DFT results

Sc3As2Te in P-3m1 was studied in PET-MAD-S 1.6 (machine-learned potential), where its C44 equals 56.67 GPa, its Poisson's ratio (Voigt–Reuss–Hill average) equals 0.233, its polycrystalline longitudinal sound velocity equals 5.245 km/s, its transverse sound velocity vt of the polycrystalline aggregate equals 3.096 km/s and its ΘD (elastic) equals 363.7 K. Within MACE-MPA-0 (machine-learned potential), Mn2Ge in P-62m, No. 189 (remark: doubtful: it relaxed to a cell whose proportions differ from the given one's by over 8%) is found to have a C44 of 84.55 GPa, a Poisson's ratio (Voigt–Reuss–Hill average) of 0.283, a polycrystalline longitudinal sound velocity of 4.725 km/s, a transverse sound velocity vt of the polycrystalline aggregate of 2.597 km/s and a ΘD (elastic) of 361.2 K. Within SevenNet-0 (machine-learned potential), SrMnPb in P4/nmm, No. 129 (remark: not the ground state) is found to have a C44 of 15.60 GPa, a Poisson's ratio (Voigt–Reuss–Hill average) of 0.284, a polycrystalline longitudinal sound velocity of 2.676 km/s, a transverse sound velocity vt of the polycrystalline aggregate of 1.470 km/s and a ΘD (elastic) of 158.0 K. Ga7AsSb6 in I-4m2 was studied in PET-OMAD-S (machine-learned potential), where its C44 equals 35.99 GPa, its Poisson's ratio (Voigt–Reuss–Hill average) equals 0.269, its Vickers hardness predicted by an empirical model equals 4.122 GPa, its polycrystalline longitudinal sound velocity equals 3.943 km/s, its transverse sound velocity vt of the polycrystalline aggregate equals 2.217 km/s and its ΘD (elastic) equals 242.9 K. Within EAM (force field), TiAu8 in I4/mmm, No. 139 is found to have a C44 of 41.07 GPa, a Poisson's ratio (Voigt–Reuss–Hill average) of 0.420, a polycrystalline longitudinal sound velocity of 3.315 km/s, a transverse sound velocity vt of the polycrystalline aggregate of 1.228 km/s and a ΘD (elastic) of 160.7 K. Within SevenNet-0 (machine-learned potential), CeCu2Al3 in P6/mmm, No. 191 is found to have a C44 of 37.71 GPa, a Poisson's ratio (Voigt–Reuss–Hill average) of 0.345, a polycrystalline longitudinal sound velocity of 5.044 km/s, a transverse sound velocity vt of the polycrystalline aggregate of 2.450 km/s and a ΘD (elastic) of 318.1 K. Zn3Mn3Se2Te4 in P3m1, No. 156 was studied in SevenNet-0 (machine-learned potential), where its C44 equals 9.92 GPa, its Poisson's ratio (Voigt–Reuss–Hill average) equals 0.374, its polycrystalline longitudinal sound velocity equals 3.469 km/s, its transverse sound velocity vt of the polycrystalline aggregate equals 1.556 km/s and its ΘD (elastic) equals 170.2 K. Within EAM (force field), Pt3Ni4Cu in I4/mmm is found to have a C44 of 89.76 GPa, a Poisson's ratio (Voigt–Reuss–Hill average) of 0.370, a polycrystalline longitudinal sound velocity of 4.223 km/s, a transverse sound velocity vt of the polycrystalline aggregate of 1.919 km/s and a ΘD (elastic) of 280.6 K. Within PET-OMat-S (machine-learned potential), HgCd3S2Se2 in R3m, No. 160 is found to have a C44 of 14.05 GPa, a Poisson's ratio (Voigt–Reuss–Hill average) of 0.348, a polycrystalline longitudinal sound velocity of 3.513 km/s, a transverse sound velocity vt of the polycrystalline aggregate of 1.695 km/s and a ΘD (elastic) of 186.4 K. Within PET-OMat-S (machine-learned potential), CoPdSn2 in P-3m1 is found to have a C44 of 72.91 GPa, a Poisson's ratio (Voigt–Reuss–Hill average) of 0.329, a polycrystalline longitudinal sound velocity of 4.320 km/s, a transverse sound velocity vt of the polycrystalline aggregate of 2.183 km/s and a ΘD (elastic) of 273.6 K. Within EAM (force field), FePtPdCu in I-4m2, No. 119 is found to have a C44 of 88.09 GPa, a Poisson's ratio (Voigt–Reuss–Hill average) of 0.375, a polycrystalline longitudinal sound velocity of 4.288 km/s, a transverse sound velocity vt of the polycrystalline aggregate of 1.918 km/s and a ΘD (elastic) of 274.2 K. Ni3GeTe4 in I-42m, No. 121 was studied in PET-OMat-S (machine-learned potential), where its C44 equals 13.87 GPa, its Poisson's ratio (Voigt–Reuss–Hill average) equals 0.420, its polycrystalline longitudinal sound velocity equals 3.443 km/s, its transverse sound velocity vt of the polycrystalline aggregate equals 1.275 km/s and its ΘD (elastic) equals 147.4 K. BaIrPtS6 in P312, No. 149 was studied in MACE-MPA-0 (machine-learned potential), where its C44 equals 5.87 GPa, its Poisson's ratio (Voigt–Reuss–Hill average) equals 0.439, its polycrystalline longitudinal sound velocity equals 3.231 km/s, its transverse sound velocity vt of the polycrystalline aggregate equals 1.070 km/s and its ΘD (elastic) equals 122.7 K. Fe2AuPdNi4 in P4/mmm, No. 123 was studied in EAM (force field), where its C44 equals 76.50 GPa, its Poisson's ratio (Voigt–Reuss–Hill average) equals 0.347, its polycrystalline longitudinal sound velocity equals 4.311 km/s, its transverse sound velocity vt of the polycrystalline aggregate equals 2.085 km/s and its ΘD (elastic) equals 301.4 K. Within SevenNet-0 (machine-learned potential), LaLuRu2O6 in R3, No. 146 (remark: doubtful: it relaxed to a cell whose proportions differ from the given one's by over 8%) is found to have a C44 of 37.60 GPa, a Poisson's ratio (Voigt–Reuss–Hill average) of 0.355, a polycrystalline longitudinal sound velocity of 4.594 km/s, a transverse sound velocity vt of the polycrystalline aggregate of 2.179 km/s and a ΘD (elastic) of 310.8 K. BaY2FeO6 in R-3, No. 148 was studied in MACE-MPA-0 (machine-learned potential), where its C44 equals 12.26 GPa, its Poisson's ratio (Voigt–Reuss–Hill average) equals 0.349, its polycrystalline longitudinal sound velocity equals 4.635 km/s, its transverse sound velocity vt of the polycrystalline aggregate equals 2.233 km/s and its ΘD (elastic) equals 298.3 K. Mg4PdAu2 in R-3m, No. 166 was studied in PET-OMat-S (machine-learned potential), where its C44 equals 30.61 GPa, its Poisson's ratio (Voigt–Reuss–Hill average) equals 0.309, its polycrystalline longitudinal sound velocity equals 3.806 km/s, its transverse sound velocity vt of the polycrystalline aggregate equals 2.001 km/s and its ΘD (elastic) equals 249.2 K. Within MACE-MPA-0 (machine-learned potential), BaLi2O2 in I41/amd is found to have a C44 of 26.33 GPa, a Poisson's ratio (Voigt–Reuss–Hill average) of 0.297, a polycrystalline longitudinal sound velocity of 4.929 km/s, a transverse sound velocity vt of the polycrystalline aggregate of 2.649 km/s and a ΘD (elastic) of 347.5 K. HgInSbSe in R3m, No. 160 was studied in WC, where its C44 equals 14.97 GPa, its Poisson's ratio (Voigt–Reuss–Hill average) equals 0.340, its polycrystalline longitudinal sound velocity equals 3.263 km/s, its transverse sound velocity vt of the polycrystalline aggregate equals 1.608 km/s and its ΘD (elastic) equals 168.8 K. Within SevenNet-l3i5 (machine-learned potential), CaPt3Si2 in P6/mmm, No. 191 (on the lattice of CaNi3Si2) is found to have a C44 of 95.86 GPa, a Poisson's ratio (Voigt–Reuss–Hill average) of 0.357, a polycrystalline longitudinal sound velocity of 6.035 km/s, a transverse sound velocity vt of the polycrystalline aggregate of 2.844 km/s and a ΘD (elastic) of 395.0 K. Within MACE-MPA-0 (machine-learned potential), CsRb3Gd4S8 in R-3m, No. 166 (on the lattice of CsRb3Gd4Se8) is found to have a C44 of 13.92 GPa, a Poisson's ratio (Voigt–Reuss–Hill average) of 0.183, a polycrystalline longitudinal sound velocity of 3.517 km/s, a transverse sound velocity vt of the polycrystalline aggregate of 2.191 km/s and a ΘD (elastic) of 224.9 K. Within MACE-MPA-0 (machine-learned potential), AuSbO2 in R-3m is found to have a C44 of 10.59 GPa, a Poisson's ratio (Voigt–Reuss–Hill average) of 0.403, a polycrystalline longitudinal sound velocity of 3.368 km/s, a transverse sound velocity vt of the polycrystalline aggregate of 1.357 km/s and a ΘD (elastic) of 175.7 K. Within PET-OMat-S (machine-learned potential), potassium ytterbium diselenide in P63/mmc, No. 194 is found to have a C44 of 21.33 GPa, a Poisson's ratio (Voigt–Reuss–Hill average) of 0.234, a polycrystalline longitudinal sound velocity of 3.583 km/s, a transverse sound velocity vt of the polycrystalline aggregate of 2.111 km/s and a ΘD (elastic) of 227.6 K. Within PET-MAD-S 1.6 (machine-learned potential), AuCuIn2Bi4 in P3m1, No. 156 is found to have a C44 of 17.48 GPa, a Poisson's ratio (Voigt–Reuss–Hill average) of 0.387, a polycrystalline longitudinal sound velocity of 2.802 km/s, a transverse sound velocity vt of the polycrystalline aggregate of 1.204 km/s and a ΘD (elastic) of 134.4 K.